Calculated properties

| Compound | Symmetry | System | Functional | Calculated band gap [eV] |
|---|---|---|---|---|
| Be2Mg3Se2Te3 | R3m | at the lattice parameters of Be2Cd3Se2Te3 | MGGAC | 2.74 |
| Fe5Si | P-62m | biaxially strained by +1% in the (0001) plane, cell otherwise fixed | PBEsol+DMFT | 0.00 |